DFT results

| Compound | Symmetry | Theory | Maximum local spin moment [Bohr magnetons] |
|---|---|---|---|
| trigonal K$_{2}$PbMnV$_{2}$O$_{8}$ | P$\bar{3}$m1 | N12 | 4.366 |